Computed values

We ran r2SCAN meta-GGA on Sc<sub>5</sub>GeTe<sub>5</sub> (P-1, triclinic) and found that its unit cell dimension a is 5.811 Å, its b-axis length is 7.113 Å and its unit-cell parameter c is 8.187 Å.

When a substitutional Ge impurity at the Si site (Ge<sub>Si</sub>) (5-fold site) in SrNiSi<sub>3</sub> (I4mm, tetragonal) (substitution level 1/27) is calculated with r2SCAN meta-GGA, the unit cell dimension a is 4.178 Å, the unit-cell parameter c is 9.796 Å, the average of the 5 shortest interatomic distances from the doping site is 2.598 Å and the relative change in mean atomic volume is 0.425 %.

We ran r2SCAN meta-GGA on Y substituting for Sc (site 3 of 3) in Sc5AlN6 (P-3m1) (1 in 20) and found that its unit cell dimension a is 3.148 Å, its unit-cell parameter c is 15.38 Å, its average of the 6 shortest interatomic distances from the doping site is 2.306 Å and its relative change in mean atomic volume is 1.303 %.

When PtGeTe (Pca2<sub>1</sub>, orthorhombic) is calculated with r2SCAN meta-GGA, the unit cell dimension a is 6.292 Å, the b-axis length is 6.342 Å and the unit-cell parameter c is 6.278 Å.

When Ti<sub>4</sub>Ru<sub>3</sub>Cu (Pmmm, orthorhombic) is calculated with r2SCAN meta-GGA, the unit cell dimension a is 3.071 Å, the b-axis length is 4.323 Å and the unit-cell parameter c is 8.661 Å.

When CaCo2BP (I4mm) is calculated with DFT (PBEsol), the unit cell dimension a is 3.593 Å, the unit-cell parameter c is 10.04 Å, the ρ is 5.116 g/cm3, the ⟨d<sub>NN</sub>⟩ is 2.212 Å and the shortest interatomic distance is 1.995 Å.

We ran r2SCAN meta-GGA on Ga substituting for Al (5-fold site) in Ca2Pt4Al3Si (P-4m2) (1 in 12) and found that its unit cell dimension a is 4.165 Å, its unit-cell parameter c is 10.48 Å, its average of the 5 shortest interatomic distances from the doping site is 2.537 Å and its relative change in mean atomic volume is 0.008 %.

We ran r2SCAN meta-GGA on AuAl<sub>7</sub> (Fm-3m, cubic) and found that its unit cell dimension a is 7.982 Å.

When Ca substituting for Ta in 2H-TaSe2 (P63/mmc) (1 in 8) is calculated with r2SCAN+D3(BJ), the unit cell dimension a is 3.513 Å, the unit-cell parameter c is 12.91 Å, the average of the 6 shortest interatomic distances from the doping site is 2.764 Å and the relative change in mean atomic volume is 3.444 %.

When a substitutional In impurity at the Ge site (In<sub>Ge</sub>) in beta-MoGe<sub>2</sub> (substitution level 1/18) is calculated with r2SCAN meta-GGA, the unit cell dimension a is 3.330 Å, the unit-cell parameter c is 8.279 Å, the average of the 10 shortest interatomic distances from the doping site is 2.789 Å and the relative change in mean atomic volume is 1.703 %.

We ran r2SCAN meta-GGA on a substitutional Hf impurity at the Sr site (Hf<sub>Sr</sub>) in SrAl<sub>4</sub>O<sub>7</sub> (C2/c, monoclinic) (substitution level 1/4) and found that its unit cell dimension a is 13.10 Å, its b-axis length is 9.084 Å, its unit-cell parameter c is 5.454 Å and its relative change in mean atomic volume is -1.191 %.

When a substitutional Au impurity at the Ru site (Au<sub>Ru</sub>) in Ta<sub>2</sub>CrRu (Fm-3m, cubic) (substitution level 1/8) is calculated with r2SCAN meta-GGA, the unit cell dimension a is 6.256 Å, the average of the 8 shortest interatomic distances from the doping site is 2.757 Å and the relative change in mean atomic volume is 0.932 %.

We ran r2SCAN meta-GGA on Pd<sub>4</sub>GeSi<sub>3</sub> (Pm, monoclinic) and found that its unit cell dimension a is 5.650 Å, its b-axis length is 3.455 Å and its unit-cell parameter c is 6.191 Å.

We ran r2SCAN meta-GGA on a substitutional Te impurity at the P site (Te<sub>P</sub>) in Be<sub>2</sub>Sn<sub>2</sub>PAs<sub>3</sub> (C2, monoclinic) (substitution level 1/6) and found that its unit cell dimension a is 12.51 Å, its b-axis length is 5.602 Å, its unit-cell parameter c is 5.603 Å, its average of the 2 shortest interatomic distances from the doping site is 2.472 Å and its relative change in mean atomic volume is 1.553 %.

When a substitutional N impurity at the O site (N<sub>O</sub>) (site 5 of 7) in LaTi<sub>3</sub>O<sub>7</sub> (P2<sub>1</sub>/m, monoclinic) (substitution level 1/28) is calculated with r2SCAN meta-GGA, the unit cell dimension a is 6.506 Å, the b-axis length is 3.886 Å, the unit-cell parameter c is 10.39 Å, the average of the 3 shortest interatomic distances from the doping site is 1.948 Å and the relative change in mean atomic volume is 0.265 %.

When a substitutional Sn impurity at the Al site (Sn<sub>Al</sub>) in Ag<sub>2</sub>GaAlSe<sub>4</sub> (I-4, tetragonal) (substitution level 1/4) is calculated with r2SCAN meta-GGA, the unit cell dimension a is 6.024 Å, the unit-cell parameter c is 11.18 Å, the average of the 4 shortest interatomic distances from the doping site is 2.690 Å and the relative change in mean atomic volume is 2.607 %.

When a substitutional Cr impurity at the Nb site (Cr<sub>Nb</sub>) in NbCo<sub>2</sub> (Fd-3m, cubic) (substitution level 1/8) is calculated with DFT (PBEsol), the unit cell dimension a is 6.619 Å, the average of the 16 shortest interatomic distances from the doping site is 2.740 Å and the relative change in mean atomic volume is -1.179 %.

When a substitutional Mg impurity at the Zn site (Mg<sub>Zn</sub>) (site 1 of 2) in Cd<sub>2</sub>Hg<sub>3</sub>Zn<sub>3</sub>S<sub>8</sub> (P-4, tetragonal) (substitution level 1/6) is calculated with r2SCAN meta-GGA, the unit cell dimension a is 5.734 Å, the unit-cell parameter c is 11.40 Å, the average of the 4 shortest interatomic distances from the doping site is 2.435 Å and the relative change in mean atomic volume is 0.925 %.

When a substitutional Al impurity at the Co site (Al<sub>Co</sub>) in Sc<sub>2</sub>CoGa (P4/mmm, tetragonal) (substitution level 1/8) is calculated with r2SCAN meta-GGA, the unit cell dimension a is 3.261 Å, the unit-cell parameter c is 6.584 Å, the average of the 8 shortest interatomic distances from the doping site is 2.852 Å and the relative change in mean atomic volume is 1.412 %.

We ran DFT (PBEsol) on a substitutional Br impurity at the Te site (Br<sub>Te</sub>) in Pb<sub>4</sub>S<sub>3</sub>Te (Amm2, orthorhombic) (substitution level 1/4) and found that its unit cell dimension a is 4.243 Å, its b-axis length is 12.08 Å, its unit-cell parameter c is 8.589 Å, its average of the 6 shortest interatomic distances from the doping site is 3.155 Å and its relative change in mean atomic volume is -0.576 %.

We ran r2SCAN meta-GGA on a substitutional P impurity at the O site (P<sub>O</sub>) (site 3 of 4) in Be<sub>2</sub>La<sub>2</sub>O<sub>5</sub> (C2/c, monoclinic) (substitution level 1/20) and found that its unit cell dimension a is 7.696 Å, its b-axis length is 7.367 Å, its unit-cell parameter c is 7.679 Å, its average of the 2 shortest interatomic distances from the doping site is 2.211 Å and its relative change in mean atomic volume is 5.819 %.

We ran r2SCAN meta-GGA on Sr3LaTa2Fe2O12 (P1) and found that its unit cell dimension a is 5.629 Å, its b-axis length is 5.639 Å and its unit-cell parameter c is 7.984 Å.

We ran r2SCAN meta-GGA on a substitutional Si impurity at the As site (Si<sub>As</sub>) (next to 3 Al and 1 Ga) in GaAl<sub>5</sub>As<sub>3</sub>Sb<sub>3</sub> (P3m1, trigonal) (substitution level 1/12) and found that its unit cell dimension a is 4.181 Å, its unit-cell parameter c is 20.67 Å, its average of the 4 shortest interatomic distances from the doping site is 2.440 Å and its relative change in mean atomic volume is -0.083 %.

When a substitutional Hg impurity at the Cu site (Hg<sub>Cu</sub>) in CuCdAlTe<sub>3</sub> (Cm, monoclinic) (substitution level 1/6) is calculated with r2SCAN meta-GGA, the unit cell dimension a is 14.59 Å, the b-axis length is 4.466 Å, the unit-cell parameter c is 6.240 Å, the average of the 4 shortest interatomic distances from the doping site is 2.853 Å and the relative change in mean atomic volume is 2.561 %.

When Mn<sub>2</sub>Cl<sub>2</sub>BrI (Cm, monoclinic) is calculated with r2SCAN+rVV10, the unit cell dimension a is 6.662 Å, the b-axis length is 3.839 Å and the unit-cell parameter c is 12.46 Å.

When Ga<sub>5</sub>P<sub>2</sub>Sb<sub>3</sub> (R3m, rhombohedral) is calculated with r2SCAN meta-GGA, the unit cell dimension a is 4.150 Å, the unit-cell parameter c is 50.91 Å, the ρ is 5.090 g/cm3, the ⟨d<sub>NN</sub>⟩ is 2.476 Å and the shortest interatomic distance is 2.356 Å.

When a substitutional Be impurity at the Mn site (Be<sub>Mn</sub>) in MnAl (Pm-3m, cubic) (dopant: Be, 25%) is calculated with DFT (PBEsol), the unit cell dimension a is 2.890 Å, the average of the 8 shortest interatomic distances from the doping site is 2.503 Å and the relative change in mean atomic volume is -2.409 %.

We ran r2SCAN meta-GGA on HfNb<sub>2</sub>VN<sub>4</sub> (P3m1, trigonal) and found that its unit cell dimension a is 2.964 Å and its unit-cell parameter c is 10.91 Å.

We ran HSE06 hybrid DFT on La<sub>6</sub>MoO<sub>12</sub> (R-3, rhombohedral) and found that its unit cell dimension a is 10.26 Å and its unit-cell parameter c is 9.916 Å.

When a substitutional P impurity at the Se site (P<sub>Se</sub>) (site 3 of 5) in TiSn<sub>4</sub>S<sub>5</sub>Se<sub>5</sub> (P3m1, trigonal) (substitution level 1/15) is calculated with r2SCAN+D3(BJ), the unit cell dimension a is 3.691 Å, the unit-cell parameter c is 29.97 Å, the average of the 3 shortest interatomic distances from the doping site is 2.589 Å and the relative change in mean atomic volume is -1.194 %.

We ran r2SCAN+rVV10 on Sn substituting for Ge (4-fold site) in GeS (Amm2) (1 in 12) and found that its unit cell dimension a is 3.592 Å, its b-axis length is 8.936 Å, its unit-cell parameter c is 8.153 Å, its average of the 4 shortest interatomic distances from the doping site is 2.711 Å and its relative change in mean atomic volume is 2.145 %.

When Ti4V3C2N5 (P-1) is calculated with r2SCAN meta-GGA, the unit cell dimension a is 2.951 Å, the b-axis length is 6.693 Å and the unit-cell parameter c is 7.270 Å.